Simulation summary

hybrid DFT (HSE06) gives Ni$_{2}$AgCu$_{5}$ in Pmm2 (-1% uniaxial strain along [100]) a computed band gap of 0.00 eV.
In experiments on unstrained La3NbO7 (phase not stated), the band gap is 3.9 eV (powder). HISS predicts that La$_{3}$NbO$_{7}$ in Pnma (-2.4% biaxial strain in the (100) plane) has a computed band gap of 5.04 eV.
DFT (r2SCAN) gives Ba$_{3}$Bi$_{2}$N$_{7}$ in I4/mmm (on the lattice of Ba3Bi2O7) a density of states within about 0.4 eV of the Fermi level of 1.047 states/eV per atom.
DFT (r2SCAN) predicts that Ba$_{3}$Sc$_{2}$Bi$_{4}$ in C2/m has a lattice constant a of 15.81 Å, a lattice constant b of 4.954 Å, a lattice constant c of 10.80 Å, a density of 6.216 g/cm³, a mean distance to the nearest neighbour of 3.078 Å and a β of the conventional cell of 122.4 °.
hybrid DFT (HSE06) gives Zr$_{4}$CrC$_{2}$N$_{3}$ in I4mm (remark: not the ground state) a net magnetic moment of 0.28 μB/atom.
DFT (PBEsol) predicts that LaRh$_{2}$P in Cmmm has a volume of 17.9 Å³/atom.
DFT (PBEsol) gives SrY2F8 in P4/mmm a formation energy of -4.06 eV/atom.
vdW-DF2 gives Co7GeSi6 in P4/mmm (remark: doubtful: it includes the strain energy of another functional's geometry) a formation energy of 0.08 eV/atom.